DFT-HSE06 run on La(HF2)3 (space group #200) finished: calculated smallest direct gap = 9.43 eV, ρ = 4.25 g/cm³
DFT-r2SCAN run on TaAl2Si (space group I4/mmm) finished: volume = 15.1 Å³/atom